Simulation summary

| crystal | space group | system | lab value | theory | remark | result |
|---|---|---|---|---|---|---|
| ZrGeSi4N8 | F-43m | - | - | SCAN | - | average volume per atom 9 Å³ per atom |
| Ba1 O6 Sr1 Ti2 | P4mm, #99 | - | - | r2SCAN | - | average volume per atom 12 Å³ per atom |
| Au3In | Pmmn | (100) surface, 9.4 Å film | - | vdW-DF-cx | - | workfunction 5.0 eV |
| Be8 Cd1 Cu2 Mg1 | P4̄m2, #115 | Pd replacing Cu (Pd(Cu)), 1 in 8 | - | SevenNet-0 (machine-learned potential) | - | energy of substitution -1.2 eV |
| Ge1 Mg1 O3 | C2/m, #12 | - | Ge1 Mg1 O3 (ilmenite, R-3): density 4.97 g/cm³ | PBEsol | - | a 12.68 Å; lattice parameter b 3.046 Å; c 5.820 Å; density 4.375 g/cc; avg. NN distance r_NN 1.817 Å; β angle of the conventional unit cell 101.8 degrees |
| Ge1 Sb2 Se2 Te2 | R3m, #160 | 2D sheet, 2 layers | - | LDA | doubtful | workfunction 5.3 eV |
| Ni6TlAlN2 | P4/mmm | - | - | PBEsol | - | a 3.782 Å; c 7.607 Å |
| B1 N1 | P6̄m2, #187 | 2D sheet, 1 layer | - | HSE06 | - | IP 6.6 eV |
| Al8 Cu3 Pt1 Ta4 | Immm, #71 | - | - | PBE | - | electronic DOS in a window of about ±0.4 eV centered on the Fermi energy 0.933 states/eV per atom |
| Zn2STe | R3m | (11-20) surface, 8.1 Å film | bulk ZnS0.5Te0.5 (alloy): band gap 2.36 eV | HSE06@PBE | - | calculated E_g 2.8 eV |
| orthorhombic TiNiSi | - | - | - | MACE-MPA-0 (machine-learned potential) | - | enthalpy of formation -0.8 eV/atom |
| Li8 O6 Pb1 | R3̄, #148 | neutral native Li interstitial (Liᵢ), 30-atom cell | - | PBEsol | doubtful | total spin moment m_s of the cell 0.123 μ_B; highest spin moment of any atom 0.031 μ_B |
| Mo1 Se1 Te1 | R3m, #160 | 2D sheet, 1 layer | - | PBE+D3(BJ) | doubtful | E_vac − E_CBM 4.1 eV |
| Al2PAs | P3m1 | Sn substituting for As, 1 in 9 | - | PBE | doubtful | energy of substitution 2.5 eV |
| Sb2 Sn1 Te4 | R3̄m, #166 | 2D sheet, 2 layers | - | HSEsol | - | E_vac − E_CBM 4.4 eV |
| C40 TaSi₂(0001) slab | P6₄22, #181 | 6.6 Å film | - | PBE | - | surface energy γ 2.3 J m⁻² |